Calculated properties

According to r2SCAN+rVV10, Zr substituting for Ca in CaNi3Si2 (P6/mmm) (1 in 6) has an energy of substitution of -0.47 eV.
According to r2SCAN, cadmium at the titanium position (CdTi) in Ti4O5 (No. 87) (substituted fraction x = 1/16) has an energy of substitution of 4.16 eV.
At the HSE06 level, bismuth at the arsenic position (BiAs) in rock-salt indium arsenide (No. 225) (substituted fraction x = 1/16) (remark: doubtful: it includes the strain energy of another functional's geometry) shows an energy of substitution of 0.52 eV.
According to rVV10, iodine at the selenium position (ISe) (site 3 of 4) in ReMo3S4Se4 (No. 156) (substituted fraction x = 1/12) has an energy of substitution of 1.31 eV.